Simulation summary

(101) surface of α-cristobalite SiO2 with 4.9 Q³ silanols/nm², band of the rock of CH3 bonded to N (mixed with the antisymmetric deformation of CH3 bonded to N; the 2nd highest in wavenumber of 4 such; one mode per cell) at the reacting site after the step O-H* + SiMe2(NMe2)2 → O-SiMe(NMe2)2* + CH4, 1.6 nm² surface cell; rev-vdW-DF2 (remark: such values missed their lab check in r2SCAN+rVV10; the product may have lower forms); harmonic frequency: 1252 cm-1
AlN (aluminum nitride), Mg–Zr complex (Mg_Al–Zr_Al), Q = +1, S = 1/2, point group ~Cs; r²SCAN on HSE06 geometries; net spin magnetization summed over all Al sites: -0.01 electrons; net spin magnetization summed over all Mg sites: 0.02 electrons; net spin magnetization summed over all N sites: 0.98 electrons; net spin magnetization summed over all Zr sites: 0.00 electrons
isolated Mg atom adsorbed on the basal plane of single-layer 1T-PtSe2; r²SCAN+rVV10; nearest Se neighbor distance in the transition-state geometry of the most favorable hop: 2.66 Å; adatom height at the transition state of the easiest hop, relative to the clean surface's outermost atom: 1.93 Å; Bader charge at the transition state of the lowest-barrier hop: 0.95 e; magnitude of the adatom's Hirshfeld magnetic moment (spin only) at the easiest hop's transition state: 0.35 μB
bixbyite In2O3 in Ia-3, Ga on In's site next to a vacancy of In, on the In site with 6 O neighbours at a mean 2.19 Å and the In site with 6 O neighbours at a mean 2.19 Å, net spin 1 μB at charge -2 and 0 μB at charge -3, in a metastable form at charge -3; r²SCAN + one-dimensional multiphonon theory with HSE06 coupling (remark: one charge is never the lowest (negative U); such values missed their lab check badly, and real capture can be far faster); direct MPE electron capture cross section at 300 K (initial charge -2): 2.7e-18 cm²
substitutional N on an O site with added H near the amorphous Al2O3/amorphous InGaZnO4 interface, at a depth of 2.7 Å in amorphous Al2O3 from interface 1; r²SCAN (remark: one site in one model; includes a wider rearrangement of the stack; an unsure charge correction; its depth differs with its charge; the passivant doesn't stay bonded at the defect; not checked against measurements); passivation energy with respect to molecular H2 for EF at midgap of amorphous InGaZnO4 (exothermic < 0): -1.59 eV
decomposition of adsorbed CCC to adsorbed C2 and adsorbed atomic carbon on Al/Ru-terminated RuAl(110); rev-vdW-DF2 (remark: not checked against measurements); reaction energy relative to isolated adsorbed species, without coadsorbate interactions: -0.30 eV
wurtzite BeO in No. 186, substitutional B on the Be site (B_Be), total spin moment of 0 μB in the +1 charge state and 1 μB in the 0 charge state; DD-r²SCAN (remark: one charge is never the lowest (negative U); such values missed their lab check); vertical photoionization energy for electron emission from charge state 0: 6.45 eV; Eem^vert (h⁺ capture, initial q = 0): 5.26 eV
Hf–O bond scission in HfF3-OHf(OH)3, a molecular model of HfO2, via acidic hydrolysis with H3O⁺ in water, hydrolysis reaction, 3 additional explicit waters, etchant concentration 1 mol/L; r²SCAN-D4/SMD//B3LYP-D4 (remark: this method missed its lab check; the metal has fewer neighbors than in many solids, so may react far more easily than its film; the metal may hold too few waters; ωB97M-V's barriers on metals are below measured ones; forms with a further bridge, which can be much lower, were left out); largest free energy barrier at 25 °C measured from the reactants or any preceding minimum: 66.3 kJ/mol; per-bond log10 TST rate (rate in s⁻¹) for 1 M etchant at T = 25 °C: 1.2
gaseous SbCl2(OMe), name: dichloro(methoxo)antimony; binary-encounter-Bethe (BEB) theory on G0W0 levels//ωB97X-D3(BJ) (remark: not checked against measurements); total electron-impact ionization cross section Q_ion(12 eV): 0.319 Å²; total electron-impact ionization cross section Q_ion(15 eV): 2.32 Å²; total electron-impact ionization cross section Q_ion(20 eV): 6.05 Å²; total electron-impact ionization cross section Q_ion(30 eV): 11.1 Å²; total electron-impact ionization cross section Q_ion(50 eV): 15.1 Å²; total electron-impact ionization cross section Q_ion(70 eV): 15.8 Å²
MgZnO2 (magnesium zinc oxide) in No. 26, interstitial Ni atom (Ni_i), ordered phase of the alloy; r²SCAN with HSE06 band edges (remark: a lower state may be missing; an unsure finite-size correction); zero-phonon line energy E_ZPL for capture of a hole by the defect with charge +1: 2.43 eV; structural relaxation energy after a defect of charge +1 captures a hole: 1.86 eV; classical barrier for nonradiative hole capture in charge state +1: 0.04 eV
freestanding ZrO2 membrane with (001) faces and 6 cation layers, derived from the antipolar orthorhombic Pbca polymorph, indexed with a = 10.1 Å, b = 5.3 Å, c = 5.1 Å, no adsorbates, Al-doped in the second cation layer, 2 Al on Zr sites and 1 O vacancy per 53 Å² cell; r²SCAN+rVV10 (remark: not checked against measurements; includes a lasting rearrangement of the host; the k-mesh can miss a band edge); ionisation energy I for the face near the dopant sites: 8.04 eV; ionisation potential of the surface furthest from the dopants: 6.95 eV; electron affinity χ on the dopant side: 4.19 eV; depth of the conduction band minimum below the vacuum level of the far face: 3.10 eV; calculated band gap Eg (counting any surface states): 3.85 eV
cubic Y2O3 in Ia-3, C on O's site next to a vacancy of O, in the lowest form on its migration path; r²SCAN (remark: a rival form or path lies close; not checked against measurements); lowest of the three principal elastic dipole components, charge -2, Fermi level pinned to the VBM (positive = lattice dilation): 7.0 eV; elastic dipole tensor, middle principal component, q = -2, EF at VBM, positive if the defect expands the lattice: 10.0 eV; P_max(q = -2, EF = E_VBM), largest eigenvalue of the elastic dipole tensor (positive = expansion): 15.1 eV
ferroelectric orthorhombic HfO2, C–N complex (C_O–N_O), charge -1, at a 4-fold site of O, C1 symmetry, local vibrational mode: the only one, mainly a stretch of Hf-C; PBEsol at r²SCAN's lattice (remark: its lab check passed, but had no case like this; may lie within the host's longitudinal optical band); harmonic vibrational frequency: 784 cm-1
the first transition state in the aqueous cleavage of the Si-B bond of SiH2(OH)-BH3⁻ (a cluster model of boron-doped silicon) by F⁻ with NH4⁺, 3 further explicit waters, etchant at 1 mol/L, its parts already together, direct path with no adduct; at this point: 2 H transfers; ωB97M-V/SMD//B3LYP-D4; Si–B(leaving group) Wiberg bond index: 0.96; charge of the central Si in Knizia's intrinsic atomic orbital scheme: 0.99 e; leaving B atom charge (IAO): -0.59 e
α-Al2O3 in No. 167, substitutional Rh on the Al site (Rh_Al), charge +1, spin 1/2, about C1 symmetry, nucleus: O with 3 Al at 1.86 to 2.00 Å and 1 Rh at 1.95 Å, 1.95 Å from the atom with the most spin; PBEsol on HSE06 geometries; a_iso(¹⁷O): -4.04 MHz; electron–nuclear dipolar coupling constant T for ¹⁷O (A∥ = A_iso + 2T): -10.9 MHz; ¹⁷O quadrupolar coupling constant CQ: -4.49 MHz; local spin population from Voronoi analysis: 0.063 electrons
interstitial O near the monoclinic HfO2(001)/amorphous SiO2 interface, 2.1 Å into the monoclinic HfO2 from interface 1, bonded to 1 O at charge +2, bonded to 1 Hf + 2 Si at charge -2, Fermi level at the VBM of monoclinic HfO2, against O2 molecules; r²SCAN (remark: one site in one model; includes a wider rearrangement of the stack; the defect moves or rebonds away from this site; its depth differs with its charge; not checked against measurements); formation energy of the defect with charge q = +2: -1.32 eV